First-principles data

crystal & case & theory & remark & defect transition level (+1/0) above E$_V$ of GaN [eV] \\
\hline
H_i near the interface of Al$_{0.25}$Ga$_{0.75}$N grown pseudomorphically on GaN(0001) & 5.0 Å into the Al0.25Ga0.75N from interface 1, the Ga face, (0001), of GaN against Al0.25Ga0.75N, bonded to 1 Ga + 1 N at charge +1, bonded to 1 Al + 2 Ga at charge -1 & HISS & one site in one model; one charge is only metastable; the same calculation in HSE06 missed its lab check & 4.26 \\